Simulation summary

compound & space group & method & calculated density [g/cm3] & E$_{compound}$ − E$_{competing}$ phases [meV/atom] & cohesion energy [eV per atom] \\
\hline
LaMg$_{3}$P$_{3}$ & P6$_{3}$/mmc & DFT-r2SCAN & 3.07 & 19 & 3.84 \\